Computed values

We ran HSE06 on a Co-for-Hf substitution (CoHf) in ordered Hf<sub>0.5</sub>Zr<sub>0.5</sub>O<sub>2</sub> (Pc, no. 7) (polar orthorhombic phase, alternating Hf/Zr (001) layers, charge state 0, S = 5/2, approximately C1 symmetry) (remark: a lower, rearranged state exists) and found that its total spin-up minus spin-down population of the Co atoms is 3.21 electrons, its total spin-up minus spin-down population of the Hf atoms is 0.00 electrons, its total spin-up minus spin-down population of the O atoms is 1.79 electrons and its total spin-up minus spin-down population of the Zr atoms is 0.00 electrons.
We ran HSE06 on a Co-for-Ti substitution (CoTi) in tetragonal SrTiO<sub>3</sub> (I4/mcm, no. 140) (Q = -1, S = 2, ~C1) (remark: the ground state is unsure; some of the distortion may be the host's own) and found that its total spin-up minus spin-down population of the Co atoms is 3.19 electrons, its total spin-up minus spin-down population of the O atoms is 0.74 electrons, its total spin-up minus spin-down population of the Sr atoms is -0.01 electrons and its total spin-up minus spin-down population of the Ti atoms is 0.08 electrons.
When Co on Si's site in Si2N2O (Cmc21) (charge 0, spin 5/2, about C1 symmetry) is calculated with PBEsol on HSE06 geometries, the total spin-up minus spin-down population of the Co atoms is 2.95 electrons, the total spin-up minus spin-down population of the N atoms is 1.49 electrons, the total spin-up minus spin-down population of the O atoms is 0.40 electrons and the total spin-up minus spin-down population of the Si atoms is 0.17 electrons.
We ran PBEsol on HSE06 geometries on a Co-for-Y substitution (CoY) in bixbyite Y<sub>2</sub>O<sub>3</sub> (charge state -2, S = 1, Y site with 6 O neighbors at 2.28 Å on average, approximate C1 symmetry) and found that its total spin-up minus spin-down population of the Co atoms is 1.97 electrons, its total spin-up minus spin-down population of the O atoms is 0.10 electrons and its total spin-up minus spin-down population of the Y atoms is -0.07 electrons.
We ran r2SCAN on HSE06 geometries on a Co-for-Ti substitution (CoTi) in anatase TiO<sub>2</sub> (charge state +1, S = 1, approximately Cs symmetry) (remark: a lower, rearranged state exists) and found that its total spin-up minus spin-down population of the Co atoms is 1.00 electrons, its total spin-up minus spin-down population of the O atoms is 1.03 electrons and its total spin-up minus spin-down population of the Ti atoms is -0.03 electrons.